First-principles data

formula & symmetry & theory & remark & electron effective mass [mₑ] \\
\hline
LaNbSe$_4$ & I4$_1$/a, no. 88 & DFT (PBEsol) & - & 1.50 \\
Sr2LaRuO6 & R-3 & r2SCAN meta-GGA & not the ground state & 0.89 \\
K3ScCl6 & R-3 & DFT-LDA & doubtful & 4.01 \\
Ti$_2$Pt$_2$InSb & I$\bar{4}$2d, no. 122 & DFT-LDA & doubtful & 0.65 \\
Sc6YBiO12 & R-3 & rVV10 & - & 3.68 \\
BeCdGe$_2$P$_4$ & I$\bar{4}$, no. 82 & MS0 & - & 0.29 \\
BTeF & R3m, no. 160 & mTASK & - & 0.31 \\
Cs2TlInI4 & P2/m & DFT-LDA & - & 0.39 \\
Na$_2$In$_2$SeTe$_3$ & C2, no. 5 & DFT (PBEsol) & - & 0.19 \\
Na$_2$HgSiS$_2$Se$_2$ & Fmm2, no. 42 & HSE06 hybrid DFT & - & 0.22 \\
Mg$_3$BN$_3$ & P4/mmm, no. 123 & DFT-LDA & doubtful: the gap is so narrow that the bands may be inverted & 0.27 \\
NaBa$_2$CsCl$_6$ & R3, no. 146 & DFT (PBEsol) & - & 0.45 \\
Mg$_2$CdZnSe$_4$ & P$\bar{4}$2m, no. 111 & r2SCAN meta-GGA & - & 0.17 \\
PbZn$_3$Se$_2$Te$_2$ & Amm2, no. 38 & BLYP & - & 0.29 \\
Cu2ZnSiS2Te2 & Fmm2 & TASK & - & 0.34 \\
Rb$_2$Na$_2$HgP$_2$ & R$\bar{3}$m, no. 166 & HLE17 & - & 0.37 \\